Calculations on As on the N site (site 2 of 2) in wurtzite-derived BeSiN₂ (1 of 32 replaced) with PET-OMat-S+D3(BJ) (machine-learned potential) (remark: doubtful: the cell isn't fully relaxed) yield a substitutional energy of 6.50 eV.
Calculations on Hg on the Al site in Al₂CoS₄ (I4₁/amd) (1 of 8 replaced) with r2SCAN+rVV10 (remark: not the ground state) yield a substitutional energy of 4.09 eV.
With PBEsol, we obtain for a neutral N vacancy defect (site 2 of 4) in SnMg₂GeN₄ (Pc) (pure-element reservoirs, 32-atom supercell) a formation energy of 2.66 eV.
Calculations on the (110) surface of MnNi2Al3 (P4/mmm) (7.9 Å film) with HSE12 (remark: doubtful: it includes the strain energy of another functional's geometry) yield a surface energy σ of 1.54 J/m2.